Calculated properties

| compound | space group | method | E_f [eV atom⁻¹] |
|---|---|---|---|
| sodium hexafluorobismuthate | #148 | r2SCAN+rVV10 | -2.37 |